{"formula": "bare Ru(0001)", "case": "surface Ru atom (bonded to 9 Ru, and to Cl and Mo of the adsorbate; 0.1 Å above the adsorbate-free surface's top heavy atom; one of 2 alike) beside the adsorbed product of the step MoCl3* → MoCl2* + Cl* (earlier: MoCl5 dissociates at its bond to Cl, then the fragment gives Cl to the face), coverage 0.99 per nm²", "xc": "r2SCAN ΔSCF on r2SCAN+rVV10 geometries", "remark": "its lab check passed, but had no case like this; the product may have lower forms", "core-level Ru 3d5/2 binding energy (from the Fermi level, calibrated to one measured line) [eV]": 279.68, "core-level Ru 3d5/2 binding-energy shift (relative to the substrate's own line) [eV]": -0.32, "initial-state part of the Ru 3d5/2 shift (relative to the substrate's own line) [eV]": -0.25, "final-state (screening) part of the Ru 3d5/2 shift (relative to the substrate's own line) [eV]": -0.07}